Computed values

- TlHgCrF₆ (#149): HSE06 calculated band gap E_g 3.97 eV
- ZrRhSn (#190): r2SCAN resistivity–mean free path product along the worst axis 103 ×10⁻¹⁶ Ω m²